A 2D slab of TiS₂ (constrained to the SnS₂ lattice) was studied in rev-vdW-DF2, where its me* equals 0.29 m_e.